First-principles data

Compound	Case	Method	Remark	Result
non-crystalline HfO2 with 6.7 surface OH groups per square nanometer	reaction [C6H6N]* + Hf(NO3)4 → NO3* + [C6H6N]Hf(NO3)3 at a full inhibitor layer of aniline (bound by aniline + OH* → C6H6N* + H2O; 4.2 per nm²), less one molecule per cell,, 1.19 nm² supercell	r2SCAN+rVV10	not checked against measurements; from a constrained structure, not a true saddle; one patch of a glass that a learned potential made	transition-state energy relative to the separated reactants 0.04 eV; activation energy from the adsorbed state 0.86 eV
bare TiN(100)	reaction [C3H4F3S]* + Ru(EtCp)2 → EtCp* + [C3H4F3S]Ru(EtCp) (Ru(EtCp)2 = bis(ethylcyclopentadienyl)ruthenium) at a full inhibitor layer of CF3C2H4SH (bound by CF3C2H4SH → C3H4SF3* + ½ H2; 5.6 per nm²), 1.78 nm² cell, gas at 10 Pa	transition-state theory on rev-vdW-DF2//r2SCAN+rVV10	not checked against measurements; from a constrained structure, not a true saddle; with estimated vibrations	base-10 logarithm of the unimolecular rate constant from the adsorbed state in s⁻¹ at 250 °C -109.3